DFT results

transition-state theory on r²SCAN+rVV10 predicts that the reaction O-H* + Hf(NMe2)4 → O-Hf(NMe2)3* + HNMe2 (Hf(NMe2)4 = tetrakis(dimethylamido)hafnium) at a full inhibitor layer of methanesulfonic acid (bound by MeSO3H + OH* → CH3SO3* + H2O; 3.4 per nm²) on amorphous SiO2 with 4.1 OH per nm² (1.45 nm² cell, gas at 10 Pa) (remark: not checked against measurements; from a constrained structure, not a true saddle; one patch of a glass that a learned potential made; the slab has a lower form; with estimated vibrations) has a log10 of the prefactor of the reaction from the adsorbed state in s⁻¹ (250 °C) of 13.1 and a log10 of the rate constant of the reaction from the adsorbed state in s⁻¹ (250 °C) of -2.5.